Formula  Symmetry  System  Functional  Remark  Result
Nb at the Σ17 (530)[001] symmetric tilt grain boundary in bcc Mo  -  one solute atom per 0.87 nm²  RPBE  only its sign in r2SCAN was checked against measurements  Rice-Wang change in the work of separation per solute atom (negative if embrittling) (solute at its most stable site on either fracture surface) 0.02 eV
Au adatom on substrate-free graphene with a nanopore of four missing atoms (one C and its three nearest neighbours)  -  -  r2SCAN+rVV10  this method missed its lab check  binding energy (at its deepest site, against the free atom, positive if bound) 2.03 eV; energy relative to bulk Au (at its deepest site) 1.78 eV; energy relative to an adatom on the pristine sheet (at its deepest site) -1.53 eV
bare a-InGaZnO₄  -  C atom (in a molecule with no bond to the surface; bonded to H and 3 F) of intact adsorbed CHF3, coverage 0.86 × 10¹⁴ cm⁻²  r2SCAN ΔSCF on r2SCAN+rVV10 geometries  its lab check passed, but had no case like this; one small patch, and a learned potential made the glass; less sure, as electrons probably drifted into a level that the hole pulls down  core-level C 1s binding energy (from the vacuum level of the adsorbate-free surface, calibrated to one measured line) 298.33 eV
strontium-doped ZrO₂ in the polar Pca2_1 phase, Sr on 3.12% of cation sites with compensating V_O on 1.56% of O sites  -  (111) film, equibiaxial strain +1%, one SQS realization, cell contents Zr₃₁SrO₆₃  r²SCAN  not checked against measurements  lattice constant a 5.320 Å; lattice constant b 5.097 Å; lattice constant c 5.136 Å
aqueous conversion of [Cu(C3H3O4)(H2O)2] (distorted T-shaped, singlet, ligand bound by 1 carboxyl O, protonated at carboxyl O) to [Cu(C3H3O4)(H2O)3] (tetrahedral, singlet, ligand bound by 1 carboxyl O, protonated at carboxyl O)  -  balanced by liquid water; ligand, in any protonation state: malonate  ωB97M-V/SMD//B3LYP-D4 with no outer waters  not checked against measurements  standard Gibbs energy change at 25 °C 11.5 kJ/mol
aqueous cleavage of the Si-O bond of SiH-O at a corner of the cage Si4O6, whose other corners bear H (a cluster model of hydrogen silsesquioxane) by HF  -  3 extra explicit H2O, [etchant] = 1 M, associative pathway  PBE0-D3(BJ)/SMD//B3LYP-D4  this method missed its lab check  Gibbs energy barrier at 25 °C (largest rise from the reactants or any minimum reached first) 39.1 kJ/mol; log10 of the Eyring rate per bond in s⁻¹ (25 °C, 1 mol/L of etchant) 5.9
tetragonal rutile SnO₂  -  nearest-neighbor Al_Sn–V_O pair, charge +2, spin 1/2, about Cs symmetry, nucleus: Sn with 6 O at 2.02 to 2.24 Å, 2.24 Å from the atom with the most spin  r2SCAN on HSE06 geometries  -  net spin on the atom (in its Voronoi cell) -0.007 electrons
wurtzite AlN  -  C_Al, most stable geometry for each charge state  r²SCAN  not checked against measurements  relaxation volume (charge 0) -6.2 Å³; slope of the formation energy with tensile biaxial strain in the (001) plane (charge 0) 59 meV/%; slope of the formation energy with tensile strain under uniaxial stress along [100] (charge 0, minimum over orientations) -23 meV/%; slope of the formation energy with tensile strain under uniaxial stress along [100] (charge 0, maximum over orientations) 109 meV/%
4H-SiC  P63mc  interstitial Cu, in the growth that favours it most, with chemical potentials relative to the elements of 0 eV for Cu  r2SCAN with HSE06 band edges + a hydrogenic model with r2SCAN's band mass  a lower state may be missing; not checked against measurements  formation energy with Fermi level at valence band top (charge 0) 6.30 eV
wurtzite Al₀.₆₇Sc₀.₃₃N doped with 8.33% La on the cation sites  -  (0001) film, equibiaxial strain -1%, one SQS realization, cell contents Al₂₈Sc₁₆La₄N₄₈  r2SCAN+rVV10  -  effective coordination number of N 3.6; mean bond length of N 1.963 Å
the gas-phase reaction SiF4(thf) → SiF4 + THF  -  thf: tetrahydrofuran  PBE0-D3(BJ)  not checked against measurements  bond dissociation enthalpy at 298 K 18.7 kJ/mol; reaction entropy at 298 K and 1 bar 146 J/(mol K)
amorphous In-Ga oxide (In:Ga = 1:5)  -  O atom (bonded to 3 Ga; 2.67 Å from the defect) at an O vacancy holding one H (charge -1; as H on metal; the missing O was bonded to 3 Ga; nearest metals Ga at 2.1 Å, Ga at 2.2 Å, Ga at 2.3 Å, Ga at 3.1 Å and Ga at 3.7 Å)  LAK on r2SCAN geometries  such values missed their lab check; a learned potential made the glass; metals trap two of the electrons, and in HSE06 such forms are almost never as stable as charge +1; includes a lasting rearrangement of the glass  quadrupole coupling C_Q of ¹⁷O 4.50 MHz